First-principles data

We ran PBEsol on cubic AgAu2In intermetallic [F-43m, no. 216] (remark: without LO-TO splitting) and found that its highest zone-center phonon frequency is 135 cm-1.

We ran r2SCAN on Cu (copper) (+2% biaxial strain in the (001) plane) (remark: doubtful: the differences between the cells may be largely numerical noise or rounding) and found that its density of states within about 0.2 eV of the Fermi level is 0.280 states/eV per atom.

We ran PBE on trigonal beryllium zinc selenide (BeZnSe2) [P3m1, no. 156] (+1.5% shear strain between [0001] and [11-20]) and found that its energy relative to the unstrained cell is 0.433 meV/atom and its shear stress is 0.453 GPa.

We ran GW (G0W0@PBE) on ZnTe (zinc telluride) (at 1 GPa) and found that its theoretical band gap is 1.9 eV. In experiments on ZnTe (cubic, F-43m) at ambient pressure, the band gap is 2.28 eV (300 K, direct).